First-principles data

Al2PtRh (space group P4/mmm) / DFT-PBEsol / density of electronic states g(E) within roughly 0.4 eV on either side of the Fermi level: 0.300 states/eV per atom / GH: 95.19 GPa / Young's modulus (Voigt–Reuss–Hill average): 248.1 GPa / VRH Poisson's ratio: 0.303 / longitudinal sound velocity vl (polycrystalline): 5.627 km/s / isotropic aggregate VS: 2.989 km/s
Zn4Cu3La2Mg (space group P-4m2), neutral antisite Cu on the Zn sublattice (Cu(Zn)) (site 3 of 3), 30 atoms/cell / DFT-HSE06 (remark: doubtful: the cells may differ in a second way, such as a distortion that only some of them made, so their differences needn't come from the stated change) / density of electronic states g(E) within roughly 0.4 eV on either side of the Fermi level: 0.581 states/eV per atom
Nb5Ta3 (space group P4/mmm), neutral Ta monovacancy (V(Ta)) (site 2 of 2), 32 atoms/cell / DFT-HSE06 / density of electronic states g(E) within roughly 0.4 eV on either side of the Fermi level: 1.134 states/eV per atom
Al8CoTi3 (space group P2/m), neutral antisite Co on the Ti sublattice (Co(Ti)) (next to 10 Al and 2 Co), 24 atoms/cell / DFT-r2SCAN / density of electronic states g(E) within roughly 0.4 eV on either side of the Fermi level: 0.494 states/eV per atom
NiCo7Ru4 (space group P3m1), substitutional Pt impurity at the Ru site (Pt(Ru)) (site 4 of 4), with 25% platinum / DFT-PBEsol (remark: doubtful: the cells may be in different spin or electronic states, so their differences needn't come from the stated change) / density of electronic states g(E) within roughly 0.4 eV on either side of the Fermi level: 1.124 states/eV per atom / degree of spin polarisation around EF: -24.95 % / total magnetization of the cell: 8.659 μB
Ni9Ge2As (space group P4/mmm) / DFT-HSE06 (remark: doubtful: the average over energy may be far from the value at the Fermi level itself, and can even change the other way) / density of electronic states g(E) within roughly 0.4 eV on either side of the Fermi level: 0.323 states/eV per atom
Ti3ZrN2 (space group Amm2), neutral N monovacancy (V(N)) (next to 5 Ti and 1 Zr), 24 atoms/cell / DFT-PBEsol / density of electronic states g(E) within roughly 0.4 eV on either side of the Fermi level: 0.649 states/eV per atom
AlTa6Ge (space group Pm-3), neutral interstitial C atom (C(i)), 32 atoms/cell / DFT-PBEsol / density of electronic states g(E) within roughly 0.4 eV on either side of the Fermi level: 0.893 states/eV per atom